Calculated properties

[rev-vdW-DF2] surface-bound SiH2 on IrSi (011) in the b < a < c axis setting, Si-terminated (remark: some starts fell apart, so it may be short-lived): shortest bond from adsorbate Si to surface Ir = 2.37 Å, Si-H bond length within the adsorbate = 1.50 Å
[rev-vdW-DF2] Si(CH3)2(OC(CF3)(CHC(CF3)(O))) adsorbed on Ir(111): shortest bond from adsorbate Si to surface Ir = 2.40 Å, shortest bond from adsorbate C to surface Ir = 2.15 Å, shortest bond from adsorbate O to surface Ir = 2.03 Å, longest C-Si bond length within the adsorbate = 1.88 Å, Si-O bond length within the adsorbate = 1.70 Å, longest O-C bond length within the adsorbate = 1.38 Å